Calculated properties

Q: What does hybrid DFT (HSE06) give for a neutral vacancy on the bismuth sublattice (VBi) in AgBiOSe (P4/nmm) (periodic cell with 32 atoms)?
A: The computed occupied-unoccupied gap is 0.000 eV.

Q: What does DFT (PBEsol) give for lead on the platinum site (PbPt) in FeCoPtNi5 (P4/mmm) (1/4 substitution)?
A: The substitution energy is 1.21 eV.

Q: What does hybrid DFT (HSE06) give for Ta2WCu(110) surface (P4/mmm) (9.2-Å-thick slab)?
A: The computed E_gap is 0.00 eV.

Task: estimate the hybrid DFT (HSE06) result for antimony on the tellurium site (SbTe) in Li2MgGeTe4 (I-4) (1/16 substitution).
Answer: substitution energy 1.80 eV

Task: estimate the PBEsol+DMFT result for the (110) surface of Ta2MnFe (P4/mmm) (6.4 Å film).
Answer: highest long-lived on-site d-electron moment in the paramagnetic (PM) phase 1.376 Bohr magnetons, maximum instantaneous local moment of a d shell 2.369 Bohr magnetons and quasi-particle mass in units of the bare band mass 1.930

Q: What does DFT (PBEsol) give for a (001)-oriented film of TiO2 (thickness ≈ 7 Å, V substituted for the outermost Ti)?
A: The electron affinity (EA) is 4.84 eV.

Q: What does r2SCAN+D4 give for the (100) surface of MgAc2O4 (I4/mmm) (3.9 Å film)?
A: The VBM depth below vacuum is 4.24 eV.

Q: What does DFT-LDA give for RuIr4(10-11) surface (R-3m) (7.0-Å-thick slab)?
A: The electronic DOS in a window of about ±0.2 eV centered on the Fermi energy is 1.159 states/eV per atom.

Q: What does PET-OMat-S (machine-learned potential) give for Li substituting for Sn in Ti2Sn (P63/mmc) (1 in 12)?
A: The substitution energy is 1.88 eV.

Q: What does rVV10 give for a neutral vacancy on the tin sublattice (VSn) in Ba2Ag4SnGe3 (P-4m2) (40-atom simulation cell, with respect to the elemental phases) (remark: doubtful: it includes the strain energy of another functional's geometry)?
A: The defect formation enthalpy ΔH_f is 0.89 eV.

Q: What does r2SCAN+rVV10 give for Se substituting for O (next to 2 Al and 1 Ti) in beta-Al2TiO5 (Cmcm) (1 in 30) (remark: doubtful: the cell isn't fully relaxed)?
A: The substitution energy is 6.00 eV.

Task: estimate the DFT (r2SCAN) result for Fe2ZnAl (P4/mmm).
Answer: compression modulus 118 GPa

Task: estimate the OFR2 result for Ta2NiGe (P21/m).
Answer: electronic DOS in a window of about ±0.2 eV centered on the Fermi energy 0.754 states/eV per atom

Task: estimate the r2SCAN+D3(BJ) result for Ca4PtAu(101) surface (P4/mmm) (4.0-Å-thick slab).
Answer: electronic DOS in a window of about ±0.2 eV centered on the Fermi energy 0.672 states/eV per atom

Task: estimate the r2SCAN+D3(BJ) result for nitrogen on the sulfur site (NS) (next to 1 Ti) in Ti2Sn3S6Se4 (P-1) (1/12 substitution).
Answer: a 3.586 Å, cell parameter along the b axis 7.023 Å, unit-cell edge length c 14.03 Å, mean dopant–nearest-neighbour distance 1.813 Å and atomic volume change ΔΩ/Ω_0 -1.333 %

Q: What does PET-OMat-S (machine-learned potential) give for Na3AgAu2C6 (C2/m)?
A: The Hill-averaged shear modulus G_H is 21.85 GPa, the VRH Young's modulus is 56.55 GPa, the largest normal-mode wavenumber at the simulation cell's Brillouin-zone center is 1990 cm⁻¹, the E_mix (ref. NaAgC2 and NaAuC2, both P4/mmm) is -1.309 meV per atom, the Hill-averaged Poisson ratio is 0.294 and the isotropic aggregate V_P is 3.995 km/s.

Task: estimate the MACE-MPA-0 (machine-learned potential) result for SrNi2In2 (C2/m).
Answer: compression modulus 44 GPa

Q: What does DFT (PBEsol) give for InSeO3F (P-1)?
A: The a is 4.171 Å, the cell parameter along the b axis is 6.249 Å, the unit-cell edge length c is 6.580 Å, the density is 5.144 g/cc, the ⟨d_NN⟩ is 1.853 Å and the shortest interatomic distance is 1.696 Å.

Q: What does DFT (r2SCAN) give for bismuth on the zirconium site (BiZr) in ZrWN2 (P-6m2) (1/8 substitution)?
A: The electronic DOS in a window of about ±0.4 eV centered on the Fermi energy is 0.406 states/eV per atom.

Q: What does vdW-DF3-opt1 give for Ca2Pd2Au3 (C2/m)?
A: The electronic DOS in a window of about ±0.2 eV centered on the Fermi energy is 0.342 states/eV per atom.

Q: What does hybrid DFT (HSE06) give for ordered Mg0.6Hg0.4Se(100) surface (I-4m2) (4.3-Å-thick slab)?
A: The ⟨d_NN⟩ is 2.524 Å, the distance between the top and bottom atomic planes of the slab is 3.412 Å and the shortest interatomic distance is 2.487 Å.

Task: estimate the HSE12 result for the (100) surface of GaBiO4 (Cmmm) (9.9 Å film).
Answer: computed direct band gap 0.507 eV

Q: What does DFT (r2SCAN) give for indium on the zinc site (InZn) in Mg3Y3AgCuZn (P3) (1/6 substitution)?
A: The electronic DOS in a window of about ±0.4 eV centered on the Fermi energy is 0.766 states/eV per atom.

Q: What does hybrid DFT (HSE06) give for RbMgIrCl6 (P312)?
A: The a is 6.326 Å, the unit-cell edge length c is 7.459 Å, the density is 3.306 g/cc, the ⟨d_NN⟩ is 2.475 Å and the shortest interatomic distance is 2.351 Å.